{"formula": "ScAgGa", "sg": "Immm", "case": "(100) surface, 8.9 Å film", "xc": "vdW-DF2", "DOS within ~0.2 eV of E_F [states/eV per atom]": 0.823}
{"formula": "intermetallic FePt2Au", "case": "(11-20)-oriented film, approximately 8 Å thick, with Li on the outermost Au sites", "xc": "hybrid DFT (HSE06)", "DOS within ~0.2 eV of E_F [states/eV per atom]": 0.313, "spin polarization near the Fermi level [%]": -36.46, "largest local magnetic moment (spin contribution) [Bohr magnetons]": 3.450}
{"formula": "calcium tin phosphide (Ca4SnP)", "sg": "P4/mmm", "xc": "DFT (r2SCAN)", "DOS within ~0.2 eV of E_F [states/eV per atom]": 0.390}
{"formula": "intermetallic Ni3Cu7", "sg": "C2/m", "xc": "BEEF-vdW", "DOS within ~0.2 eV of E_F [states/eV per atom]": 0.563}